DFT results

Q: What does DFT-PBEsol give for NaIrTe2 (space group P-3m1)?
A: The hole mass (harmonic mean over directions) is 0.481 m_e, the shear modulus (Hill average) is 27.41 GPa, the Young's modulus (Hill average) is 69.53 GPa, the elastic constant C11 is 125.1 GPa and the elastic constant C12 is 40.89 GPa.

Task: estimate the WC result for MoAsP (space group C2/m).
Answer: formation energy -0.37 eV/atom

Q: What does DFT (r2SCAN) give for BeCdO2 (space group I-42d) (remark: without LO-TO splitting)?
A: The highest zone-center phonon is 700 cm-1.

Q: What does DD-RSH-CAM give for CaOCl (space group C2/m)?
A: The calculated band gap is 7.92 eV.